* orthorhombic La2US5 in Pnma, orthorhombic: r2SCAN electric field gradient V_zz at La 7.44 ×10²¹ V/m², asymmetry parameter η of the La EFG tensor 0.28, size of the La NMR quadrupolar coupling C_Q 37.1 MHz, La NQR frequency ν_NQR (highest line) 7.88 MHz
* Ti4Nb3In in P4/mmm: r2SCAN electric field gradient V_zz at Ti -1.15 ×10²¹ V/m², asymmetry parameter η of the Ti EFG tensor 0.41, size of the Ti NMR quadrupolar coupling C_Q 6.88 MHz, Ti NQR frequency ν_NQR (highest line) 1.45 MHz, electric field gradient V_zz at In 0.33 ×10²¹ V/m², asymmetry parameter η of the In EFG tensor 0.00
* monoclinic MgFeGe2O6 in P21/c, monoclinic: r²SCAN+U electric field gradient V_zz at Mg -1.97 ×10²¹ V/m², asymmetry parameter η of the Mg EFG tensor 0.11, size of the Mg NMR quadrupolar coupling C_Q 9.48 MHz, Mg NQR frequency ν_NQR (highest line) 2.84 MHz, electric field gradient V_zz at Fe 18.1 ×10²¹ V/m², asymmetry parameter η of the Fe EFG tensor 0.04
* monoclinic Li5BiO5 in C2/m, monoclinic: r2SCAN electric field gradient V_zz at Bi 30.3 ×10²¹ V/m², asymmetry parameter η of the Bi EFG tensor 0.23, size of the Bi NMR quadrupolar coupling C_Q 310 MHz, Bi NQR frequency ν_NQR (highest line) 51.4 MHz